DFT (LDA) predicts that ordered Sn0.5Ge0.5S (Pmc21) (remark: doubtful: it includes the strain energy of another functional's geometry) has a ΔEf of -0.5 eV/atom.